DFT results

When La3Ga5ZrO14 (P321, no. 150) is calculated with r²SCAN, the formation energy is -2.88 eV per atom.